Computed values

We ran HISS on Zr-site Rh (RhZr) in monoclinic zirconium dioxide (P2_1/c) (μ_tot(q = +1) = 2 μB, μ_tot(q = 0) = 1 μB) (remark: the host also self-traps holes; such values missed their lab check) and found that its vertical emission energy if radiative (hole capture at charge 0) is 0.32 eV and its vertical photoionization energy (hole release from charge +1) is 2.24 eV.
We ran DD-r²SCAN on an interstitial Mo atom (Mo_i) in monoclinic hafnia (P2_1/c) (spin magnetic moments of 1 and 2 μB in charge states +3 and +2, respectively, metastable in charge state +3) (remark: the host also self-traps holes; such values missed their lab check) and found that its vertical emission energy if radiative (hole capture at charge +2) is 1.95 eV and its vertical photoionization energy (hole release from charge +3) is 3.92 eV.
We ran HISS on an interstitial Ta atom (Ta_i) in 4H-silicon carbide (μ_tot(q = +2) = 1 μB, μ_tot(q = +1) = 0 μB) (remark: such values missed their lab check) and found that its vertical emission energy if radiative (electron capture at charge +2) is 1.29 eV, its vertical photoionization energy (electron release from charge +1) is 2.00 eV, its vertical emission energy if radiative (hole capture at charge +1) is 1.68 eV and its vertical photoionization energy (hole release from charge +2) is 2.39 eV.
We ran HISS on an interstitial As atom (As_i) in diamond cubic silicon (Fd-3m) (μ_tot(q = +1) = 0 μB, μ_tot(q = 0) = 1 μB) (remark: such values missed their lab check) and found that its vertical emission energy if radiative (electron capture at charge +1) is 0.51 eV, its vertical photoionization energy (electron release from charge 0) is 1.25 eV, its vertical emission energy if radiative (hole capture at charge 0) is 0.17 eV and its vertical photoionization energy (hole release from charge +1) is 0.91 eV.
When a N interstitial (N_i) in wurtzite gallium nitride (μ_tot(q = +2) = 1 μB, μ_tot(q = +1) = 2 μB) is calculated with HISS (remark: such values missed their lab check), the vertical emission energy if radiative (electron capture at charge +2) is 2.22 eV and the vertical photoionization energy (hole release from charge +2) is 1.84 eV.
We ran HISS on the H-vacancy pair (H_i–V_Ga) in IGZO (P2/m) (no cation disorder, net spin moment per supercell 1 μB in charge state -1 and 0 μB in charge state -2) (remark: one charge is never the lowest (negative U); such values missed their lab check) and found that its vertical emission energy if radiative (electron capture at charge -1) is 0.80 eV, its vertical photoionization energy (electron release from charge -2) is 3.38 eV, its vertical emission energy if radiative (hole capture at charge -2) is 0.66 eV and its vertical photoionization energy (hole release from charge -1) is 3.24 eV.
We ran HISS on a Ga-site vacancy (VGa) in β-gallium(III) oxide (Ga site in a shell of 4 O, mean radius 1.84 Å, charge states -1 and -2 with net moments of 2 μB and 1 μB respectively, the -1 state being metastable) (remark: one charge is never the lowest (negative U); the host also self-traps holes; such values missed their lab check) and found that its vertical emission energy if radiative (hole capture at charge -2) is 0.71 eV and its vertical photoionization energy (hole release from charge -1) is 3.67 eV.
When La-site Y (YLa) in hexagonal lanthana (P-3m1) (μ_tot(q = +1) = 1 μB, μ_tot(q = 0) = 0 μB) is calculated with HSE06 hybrid DFT (remark: such energies were too low in their lab check), the vertical emission energy if radiative (electron capture at charge +1) is 3.26 eV.
We ran r2SCAN meta-GGA on Si-site Re (ReSi) in α-quartz silica (spin magnetic moments of 1 and 2 μB in charge states 0 and -1, respectively, metastable in charge state -1) (remark: such energies were too low in their lab check) and found that its vertical emission energy if radiative (electron capture at charge 0) is 0.21 eV, its vertical photoionization energy (electron release from charge -1) is 2.93 eV, its vertical emission energy if radiative (hole capture at charge -1) is 3.68 eV and its vertical photoionization energy (hole release from charge 0) is 6.39 eV.
We ran DD-r²SCAN on an interstitial H atom (H_i) in 2H-aluminum nitride (μ_tot(q = 0) = 1 μB, μ_tot(q = -1) = 0 μB) (remark: one charge is never the lowest (negative U); such values missed their lab check) and found that its vertical emission energy if radiative (electron capture at charge 0) is 2.24 eV, its vertical photoionization energy (electron release from charge -1) is 5.05 eV, its vertical emission energy if radiative (hole capture at charge -1) is 1.60 eV and its vertical photoionization energy (hole release from charge 0) is 4.41 eV.
When O-site Br (BrO) in α-aluminum oxide (R-3c) (spin magnetic moments of 1 and 0 μB in charge states +2 and +1, respectively, metastable in charge state +2) is calculated with DD-r²SCAN (remark: one charge is never the lowest (negative U); such values missed their lab check), the vertical emission energy if radiative (electron capture at charge +2) is 6.46 eV and the vertical photoionization energy (hole release from charge +2) is 3.69 eV.
We ran HSE06 hybrid DFT on Si-site Os (OsSi) in β-silicon nitride (P6_3/m) (spin magnetic moments of 1 and 0 μB in charge states -1 and -2, respectively, metastable in charge state -2) (remark: one charge is never the lowest (negative U); a lower electronic state was found; such energies were too low in their lab check) and found that its vertical emission energy if radiative (electron capture at charge -1) is 0.44 eV, its vertical photoionization energy (electron release from charge -2) is 1.97 eV, its vertical emission energy if radiative (hole capture at charge -2) is 3.80 eV and its vertical photoionization energy (hole release from charge -1) is 5.33 eV.
We ran HISS on O-site S (SO) in bixbyite indium(III) oxide (Ia-3) (μ_tot(q = +1) = 1 μB, μ_tot(q = 0) = 0 μB) (remark: one charge is never the lowest (negative U); such values missed their lab check) and found that its vertical emission energy if radiative (electron capture at charge +1) is 0.61 eV and its vertical photoionization energy (electron release from charge 0) is 3.19 eV.